DFT results

crystal  symmetry  case  theory  result
ε-CoSi  -  biaxial ε_∥ = +1%, (111) plane  GFN1-xTB (tight binding)  energy relative to the unstrained cell 1.953 meV/atom; mean in-plane stress, positive in tension 2.695 GPa
CdCl2  -  ultrathin sheet, biaxial in-plane strain ε = -1%  vdW-DF2  energy relative to the unstrained cell 1.110 meV/atom; mean in-plane stress, positive in tension -0.405 N/m
orthorhombic Cu2AuAg  No. 25  biaxial ε_∥ = +1%, (001) plane  EAM (force field)  energy relative to the unstrained cell 1.439 meV/atom; mean in-plane stress, positive in tension 1.549 GPa
CrB-type VB  Cmcm  +1.5% biaxial strain in the (001) plane  PET-OMat-S (machine-learned potential)  energy relative to the unstrained cell 7.898 meV/atom; mean in-plane stress, positive in tension 8.960 GPa
tetragonal YScN2  No. 123  ε_[100] = -3%, uniaxial  PET-OMat-S (machine-learned potential)  energy relative to the unstrained cell 12.35 meV/atom; uniaxial stress, positive in tension -10.12 GPa
willemite-II Si3N4  No. 220  ε_[111] = -1%, uniaxial  r2SCAN  energy relative to the unstrained cell 1.635 meV/atom; uniaxial stress, positive in tension -5.506 GPa
wurtzite AlN  -  biaxial ε_∥ = +0.5%, (10-10) plane  MACE-MPA-0 (machine-learned potential)  energy relative to the unstrained cell 0.546 meV/atom; mean in-plane stress, positive in tension 1.653 GPa
monoclinic Hf2ZrTiO8  No. 8  biaxial ε_∥ = -1%, (010) plane  SevenNet-0 (machine-learned potential)  energy relative to the unstrained cell 2.710 meV/atom; mean in-plane stress, positive in tension -3.206 GPa
Bi2Te2Se  R-3m  -3% biaxial strain in the (0001) plane  PBE+D3(BJ)  energy relative to the unstrained cell 13.32 meV/atom; mean in-plane stress, positive in tension -2.306 GPa
monoclinic Cu2CdSnO4  No. 12  biaxial ε_∥ = +2%, (001) plane  MACE-MPA-0+D3(BJ) (machine-learned potential)  energy relative to the unstrained cell 6.787 meV/atom; mean in-plane stress, positive in tension 3.782 GPa
Pb2SSe  -  ultrathin sheet, uniaxially strained in-plane by -2%, normal to a shortest lattice vector  PBE  energy relative to the unstrained cell 1.483 meV/atom; uniaxial stress, positive in tension -0.518 N/m
BiIr2NbS8  Pmn21  +1% biaxial strain in the (001) plane  PET-MAD-S 1.6+D3(BJ) (machine-learned potential)  energy relative to the unstrained cell 1.998 meV/atom; mean in-plane stress, positive in tension 1.546 GPa
trigonal MgZn3O4  No. 156  biaxial ε_∥ = +1%, (0001) plane  LDA  energy relative to the unstrained cell 1.442 meV/atom; mean in-plane stress, positive in tension 1.940 GPa
rhombohedral RbLaF4  No. 166  biaxial ε_∥ = +0.8%, (0001) plane  MACE-MPA-0+D3(BJ) (machine-learned potential)  energy relative to the unstrained cell 0.874 meV/atom; mean in-plane stress, positive in tension 0.886 GPa
rhombohedral Pb4SnS4Te  No. 160  +4.5% uniaxial deformation along [010], cell otherwise fixed  LDA  energy relative to the unstrained cell 15.32 meV/atom; uniaxial stress, positive in tension 3.989 GPa
orthorhombic ZrSi2O6  No. 21  biaxial ε_∥ = +1.2%, (001) plane  PBE  energy relative to the unstrained cell 1.391 meV/atom; mean in-plane stress, positive in tension 1.171 GPa
tetragonal SiGe2C  No. 115  ε_[100] = +1.5%, uniaxial  PET-MAD-S 1.6 (machine-learned potential)  energy relative to the unstrained cell 1.749 meV/atom; uniaxial stress, positive in tension 2.349 GPa
L12 Fe3Pt  -  biaxial ε_∥ = -1.2%, (001) plane  MEAM (force field)  energy relative to the unstrained cell 1.768 meV/atom; mean in-plane stress, positive in tension -1.967 GPa
trigonal GeSi3  No. 156  ε_[0001] = +1.6%, uniaxial  PBEsol  energy relative to the unstrained cell 3.026 meV/atom; uniaxial stress, positive in tension 2.949 GPa
Ni2GeSi  P21  -2.4% biaxial strain in the (001) plane  PET-OMat-S (machine-learned potential)  energy relative to the unstrained cell 3.459 meV/atom; mean in-plane stress, positive in tension -1.538 GPa
rhombohedral Mg2PBr  No. 160  -3% biaxial strain parallel to (11-20), zero out-of-plane strain  PBE  energy relative to the unstrained cell 8.916 meV/atom; mean in-plane stress, positive in tension -1.794 GPa
monoclinic In6AlAs7  No. 8  ε_[100] = +0.8%, uniaxial  r2SCAN  energy relative to the unstrained cell 0.328 meV/atom; uniaxial stress, positive in tension 0.477 GPa
Ge9Si5  R3m  +0.8% biaxial strain in the (0001) plane  GFN1-xTB (tight binding)  energy relative to the unstrained cell 1.384 meV/atom; mean in-plane stress, positive in tension 1.164 GPa
cubic SrF2  Fm-3m  +1% biaxial strain in the (110) plane, other dimensions held  WC  energy relative to the unstrained cell 1.712 meV/atom; mean in-plane stress, positive in tension 1.697 GPa
rhombohedral Li2BiNbO6  No. 146  -1.5% biaxial strain parallel to (0001), zero out-of-plane strain  PBEsol  energy relative to the unstrained cell 4.708 meV/atom; mean in-plane stress, positive in tension -4.114 GPa
rhombohedral RuFe3C4  No. 146  +3.38% shear deformation between [11-20] and [1-100]  PET-MAD-S 1.6 (machine-learned potential)  energy relative to the unstrained cell 3.571 meV/atom; shear stress 3.867 GPa
orthorhombic Al2SnO5  No. 63  biaxial ε_∥ = -0.8%, (001) plane  PBEsol  energy relative to the unstrained cell 1.397 meV/atom; mean in-plane stress, positive in tension -2.434 GPa
monoclinic YSc2In2N5  No. 8  biaxial ε_∥ = -1%, (001) plane  SevenNet-0 (machine-learned potential)  energy relative to the unstrained cell 2.309 meV/atom; mean in-plane stress, positive in tension -2.943 GPa
orthorhombic MgZnSiO4  No. 74  ε_[010] = +2.4%, uniaxial  MACE-MPA-0 (machine-learned potential)  energy relative to the unstrained cell 3.409 meV/atom; uniaxial stress, positive in tension 4.534 GPa
trigonal GaAlP2  No. 156  +1% uniaxial deformation along [0001], cell otherwise fixed  GFN1-xTB (tight binding)  energy relative to the unstrained cell 0.981 meV/atom; uniaxial stress, positive in tension 1.412 GPa
trigonal Ga2InN3  No. 164  ε_[11-20] = +2%, uniaxial  GFN1-xTB (tight binding)  energy relative to the unstrained cell 2.289 meV/atom; uniaxial stress, positive in tension 3.032 GPa
GeSiN2  R3m  +1% biaxial strain in the (0001) plane  PBE+D3(BJ)  energy relative to the unstrained cell 3.424 meV/atom; mean in-plane stress, positive in tension 4.083 GPa